{"compound": "free-standing rs-MgO(110) (bulk space group Fm-3m, thickness of 10 cation layers)", "system": "2×2 cell, with 3 H2O taken up on each face per 50 Å² cell", "method": "r2SCAN+rVV10", "remark": "not checked against measurements; sensitive to the arrangement of H", "interlayer relaxation between cation layers 7 and 8 relative to the bulk (numbered from the surface with the higher vacuum level) [%]": 0.6, "interlayer relaxation between cation layers 8 and 9 relative to the bulk (numbered from the surface with the higher vacuum level) [%]": -1.0, "interlayer relaxation between cation layers 9 and 10 relative to the bulk (numbered from the surface with the higher vacuum level) [%]": 3.0}
{"compound": "clean Cu(111) surface", "system": "reaction HexSH → SH* + C6H13* (HexSH = hexanethiol), 0.88 nm² cell", "method": "rev-vdW-DF2//r2SCAN+rVV10", "remark": "not checked against measurements", "final-state energy with products adsorbed, relative to reactants at infinite separation [eV]": -0.97}
{"compound": "gas-phase Ti(CH3)Cl3 + AlH3 ligand-exchange product complex before dissociation into TiHCl3 and AlH2(CH3)", "system": "singlet", "method": "r2SCAN-D4//ωB97X-D3(BJ)", "remark": "not checked against measurements", "ΔH(298 K) relative to separated reactants [kJ mol⁻¹]": -92.9}
{"compound": "low-cristobalite SiO2(101) with 4.9 single silanol groups per square nanometre", "system": "reaction O-HfCl3* + OH → O-HfCl2(OH)* + Cl (ligand's substitution by a radical; following O-H* + HfCl4 → O-HfCl3* + HCl; the grafted Hf is bonded to one O and one OH of the surface), 1.63 nm² cell", "method": "r2SCAN+rVV10", "d(Hf-O) of the new bond, product [Å]": 1.98}
{"compound": "wurtzite Al0.67Sc0.33N with substitutional Be (8.33% of cations) and substitutional O (8.33% of anions)", "system": "stress-free, one quasi-random Al28Sc16Be4N44O4 cell", "method": "r2SCAN+rVV10", "remark": "not checked against measurements", "cell parameter a [Å]": 3.255, "c-axis length [Å]": 4.948}
{"compound": "hydroxylated rutile-SnO2(110) carrying 4.7 terminal OH nm⁻² and 4.7 bridging OH nm⁻²", "system": "reaction O-H* + InEt3 → O-InEt2* + C2H6 (first ligand exchange), 1.29 nm² cell", "method": "r2SCAN+rVV10", "remark": "other bonds change too; sensitive to the slab's thickness", "ZPE correction to the activation barrier, relative to the adsorbed state [eV]": -0.12, "zero-point energy correction to the transition-state energy relative to the separated reactants [eV]": -0.11, "ZPE contribution to the adsorption energy of the precursor state before reaction [eV]": 0.01, "change in zero-point energy from the separated reactants to the separated products [eV]": 0.04}
{"compound": "w-Al0.67Sc0.33N:Lu with Lu at 4.17% of cation sites", "system": "stress-free, one quasi-random Al30Sc16Lu2N48 cell", "method": "LDA", "remark": "not checked against measurements", "cell parameter a [Å]": 3.277, "c-axis length [Å]": 4.906}
{"compound": "bare β-Ga2O3 (010) surface", "system": "O atom (in ClMoO2; bonded to Mo) of the adsorbed product of the step MoO2Cl2 → MoO2Cl* + Cl*, coverage 0.73 per nm²", "method": "r2SCAN on r2SCAN+rVV10 geometries", "remark": "the surface is metastable, as it has a lower form; the product may have lower forms; less sure, as electrons probably drifted into a level that the hole pulls down", "Q_Bader of O (final state, incl. core-hole charge) [e]": -0.48, "Bader electrons gained by the adsorbate upon core-hole creation (overestimates the charge transfer)": 0.49}
{"compound": "gallium(III) nitride", "system": "Ag dopant on a Ga site (Ag_Ga), net spin 1 μB at charge -1 and 0 μB at charge -2, in a metastable form at charge -1", "method": "DD-r2SCAN + one-dimensional multiphonon theory with HSE06 coupling", "remark": "from an extrapolated curve; other routes probably dominate; depends on where the coupling is taken; such values missed their lab check badly, and real capture can be far faster", "σ_p (direct multiphonon, 300 K, q = -2) [cm²]": 2.8e-23}
{"compound": "BH/Ni(111)", "method": "optB88-vdW//rev-vdW-DF2", "remark": "the same calculation in rev-vdW-DF2 missed its lab check", "formation energy w.r.t. BH3(g) + H2(g) [eV]": -1.39}
{"compound": "clean (010) face of orthorhombic NiSi (Pnma, shortest axis b)", "system": "surface Si atom (bonded to 4 Ni and Si, and to O of the adsorbate; 0.1 Å above the adsorbate-free surface's top heavy atom) beside intact adsorbed O2, coverage 0.89 per nm²", "method": "r2SCAN+rVV10", "remark": "the thin slab distorts; the surface is metastable, as it has a lower form; at best metastable, as a reacted form is lower", "shortest Si–Ni bond length [Å]": 2.29, "length of the longest silicon–nickel bond [Å]": 2.41, "r(Si-Si) [Å]": 2.49, "Si–O bond length to the adsorbate [Å]": 1.69}
{"compound": "cobalt monosilicide", "space_group": "#198", "system": "free-standing (111) nanofilm (thickness 0.76 nm), 12 atomic layers, unlike faces with the top one Co-terminated and cut 0.71 Å above the next Si layer", "method": "RPBE on rescaled r2SCAN geometries", "remark": "functionals differ widely on its moments", "density of states at the Fermi level [states/(eV atom)]": 0.665}